Formula & Space group & System & lab value & Functional & Remark & Result \\
\hline
Ti4Nb3Pt2 intermetallic & P-3m1 & - & - & vdW-DF3-opt2 & - & density of states within about 0.4 eV of the Fermi energy 0.754 states/eV per atom \\
ScMn2Ga4 intermetallic & I4/mmm & niobium-for-scandium substitution (Nb_{Sc}), 1 in 4 & - & PBEsol & - & density of states within about 0.4 eV of the Fermi energy 0.596 states/eV per atom; spin polarization ratio near the Fermi energy 7.11 %; net spin magnetic moment per cell 14.95 μB; maximum local spin moment 2.110 μB \\
CaFePN & P4/nmm & - & - & r²SCAN+rVV10 & - & density of states within about 0.4 eV of the Fermi energy 0.348 states/eV per atom \\
TiFe6Sn6 intermetallic & P6/mmm & neutral vacancy on the tin sublattice (V_{Sn}) (site 1 of 3), 39-atom cell & - & PBEsol & not the ground state & density of states within about 0.4 eV of the Fermi energy 0.903 states/eV per atom; spin polarization ratio near the Fermi energy -20.79 %; net spin magnetic moment per cell 37.41 μB; maximum local spin moment 2.162 μB \\
SrCuO2 (strontium copper oxide) & Cmcm & - & - & r2SCAN & - & density of states within about 0.4 eV of the Fermi energy 0.176 states/eV per atom \\
VNbW2O10 (vanadium niobium tungsten oxide) & P4mm & neutral vacancy on the oxygen sublattice (v_{O}) (next to 1 V and 1 W), 28-atom cell & - & PBEsol & doubtful: the moment doesn't fit the electron count, so bands are partly filled on this k-mesh & density of states within about 0.4 eV of the Fermi energy 0.300 states/eV per atom; spin polarization ratio near the Fermi energy 8.98 %; net spin magnetic moment per cell 3.438 μB; maximum local spin moment 1.467 μB \\
CaAu2AgZn2 intermetallic & P-3m1 & lithium-for-zinc substitution (Li_{Zn}), 1 in 12 & - & r2SCAN & - & density of states within about 0.4 eV of the Fermi energy 0.353 states/eV per atom \\
SrHf3As4 (strontium hafnium arsenide) & P6_3/mmc & zirconium-for-hafnium substitution (Zr_{Hf}) (site 2 of 2), 1 in 18 & - & HSE06 & - & density of states within about 0.4 eV of the Fermi energy 0.288 states/eV per atom \\
Co4Fe3Ni intermetallic & P-6m2 & - & - & PBEsol & doubtful & density of states within about 0.4 eV of the Fermi energy 1.461 states/eV per atom; spin polarization ratio near the Fermi energy -23.53 % \\
Mg2Sc2Ag3Zn intermetallic & P-4m2 & neutral silver-on-scandium antisite (Ag_{Sc}), 32-atom cell & - & SG4 & - & density of states within about 0.4 eV of the Fermi energy 0.550 states/eV per atom \\
triiron tetraoxide (Fe3O4) & I4_1/amd & - & Fe3O4 (Fd-3m): ordered moment 4 μB (powder, for Fe, 298 K, A (tetrahedral) site, room temperature uncertain) & mBEEF & - & density of states within about 0.4 eV of the Fermi energy 0.501 states/eV per atom; spin polarization ratio near the Fermi energy -99.93 %; maximum local spin moment 4.048 μB \\
Mo4Ni3 & P6/mmm & Cu substituting for Ni, 16.7% Cu & - & LDA & - & density of states within about 0.4 eV of the Fermi energy 1.111 states/eV per atom \\
TaNb2Ge6 (tantalum niobium germanide) & C222 & - & - & PBEsol & - & density of states within about 0.4 eV of the Fermi energy 0.347 states/eV per atom \\
Sr2CuNi3Sb4 (strontium copper nickel antimonide) & C222 & platinum-for-nickel substitution (Pt_{Ni}) (5-fold site), 1 in 9 & - & r2SCAN & - & density of states within about 0.4 eV of the Fermi energy 0.475 states/eV per atom \\
A15 niobium-three-tin & Pm-3n & - & - & LDA & - & density of states within about 0.4 eV of the Fermi energy 1.204 states/eV per atom \\
Ti6CuNi intermetallic & P4/mmm & - & - & SG4 & - & density of states within about 0.4 eV of the Fermi energy 1.162 states/eV per atom \\
Ca2Zn3Ge (calcium zinc germanide) & Pmc2_1 & - & - & HSE06 & - & density of states within about 0.4 eV of the Fermi energy 0.287 states/eV per atom \\
Sc2HfGa5 intermetallic & I4mm & - & - & r2SCAN & - & density of states within about 0.4 eV of the Fermi energy 0.426 states/eV per atom \\
Nb14RuPt intermetallic & Cmmm & neutral vacancy on the niobium sublattice (V_{Nb}) (site 6 of 6), 32-atom cell & - & HSE06 & - & density of states within about 0.4 eV of the Fermi energy 0.786 states/eV per atom \\
CaMg2Cu2 & I4/mmm & Zn substituting for Cu, 1 in 10 & - & HSE12s & - & density of states within about 0.4 eV of the Fermi energy 0.403 states/eV per atom \\
ordered Hf0.5Ti0.5SSe & Pm & neutral selenium-on-sulfur antisite (Se_{S}) (next to 2 Hf and 1 Ti), 24-atom cell & - & r²SCAN+D3(BJ) & - & density of states within about 0.4 eV of the Fermi energy 0.121 states/eV per atom \\
Y6PtIn2 intermetallic & P-62m & germanium-for-indium substitution (Ge_{In}), 1 in 6 & - & PBEsol & - & density of states within about 0.4 eV of the Fermi energy 1.301 states/eV per atom \\
L12 titanium trialuminide & Pm-3m & sodium-for-titanium substitution (Na_{Ti}), 1 in 8 & - & LDA & - & density of states within about 0.4 eV of the Fermi energy 0.492 states/eV per atom \\
Mg3Y3Au2Al intermetallic & P-62m & - & - & HSE06 & - & density of states within about 0.4 eV of the Fermi energy 0.501 states/eV per atom \\
SrZn4Si3 (strontium zinc silicide) & P4/mmm & zirconium-for-strontium substitution (Zr_{Sr}), 1 in 4 & - & HISS & - & density of states within about 0.4 eV of the Fermi energy 0.188 states/eV per atom \\
LaMnNP & P4/nmm & hafnium-for-lanthanum substitution (Hf_{La}), 1 in 8 & - & HSE06 & - & density of states within about 0.4 eV of the Fermi energy 0.135 states/eV per atom; spin polarization ratio near the Fermi energy 38.27 %; net spin magnetic moment per cell 15.59 μB; maximum local spin moment 2.483 μB \\
Ru3Ir & P-6m2 & Ni substituting for Ru (next to 3 Ir and 9 Ru), 1 in 27 & - & r2SCAN & - & density of states within about 0.4 eV of the Fermi energy 0.835 states/eV per atom \\
WTlOBr4 & C2/m & neutral vacancy on the bromine sublattice (V_{Br}) (site 1 of 2), 28-atom cell & - & r2SCAN & - & density of states within about 0.4 eV of the Fermi energy 0.578 states/eV per atom \\
Y2PdAs2 (yttrium palladium arsenide) & P6_3mc & - & - & PBEsol & - & density of states within about 0.4 eV of the Fermi energy 0.231 states/eV per atom \\
La3Se4 & I-43d & Ba substituting for La, 1 in 12 & - & optB88-vdW & - & density of states within about 0.4 eV of the Fermi energy 0.774 states/eV per atom \\
Mn6Ge2P & P-62m & In substituting for Ge, 1 in 6 & - & optB88-vdW & - & density of states within about 0.4 eV of the Fermi energy 0.883 states/eV per atom; spin polarization ratio near the Fermi energy 39.94 %; net spin magnetic moment per cell 26.48 μB; maximum local spin moment 2.714 μB \\
Zr5Mo intermetallic & P4/mmm & - & - & HSE03 & - & density of states within about 0.4 eV of the Fermi energy 1.278 states/eV per atom \\